Crystal; System; Method; Remark; Harmonic normal-mode frequency [cm-1]
amorphous SiO2 with 4.1 OH per nm²; band of the antisymmetric Si-O stretch of O bonded to two Si (one mode per cell) at the reacting site after the step O-H* + SiMe3(OMe) → O-SiMe2(OMe)* + CH4, 1.5 nm² cell; DFT (PBEsol); "such values missed their lab check in r2SCAN+rVV10; one small patch, and a learned potential made the glass; the product may have lower forms"; 1087